Formula & Functional & Electron barrier from Al$_{0.375}$Ga$_{0.625}$As$_{0.125}$Sb$_{0.875}$ into Al$_{0.0625}$Ga$_{0.9375}$Sb [eV] & Hole barrier from Al$_{0.375}$Ga$_{0.625}$As$_{0.125}$Sb$_{0.875}$ into Al$_{0.0625}$Ga$_{0.9375}$Sb [eV] & Calculated band gap E$_{g}$ of Al$_{0.375}$Ga$_{0.625}$As$_{0.125}$Sb$_{0.875}$ [eV] & Calculated band gap E$_{g}$ of Al$_{0.0625}$Ga$_{0.9375}$Sb [eV] \\
\hline
Al$_{0.375}$Ga$_{0.625}$As$_{0.125}$Sb$_{0.875}$/AlGaSb (Al content 6.25%) interface, coherently strained to (001)-oriented In$_{0.0625}$Ga$_{0.9375}$Sb & HSE06 with spin–orbit coupling & -0.186 & -0.164 & 0.941 & 0.591 \\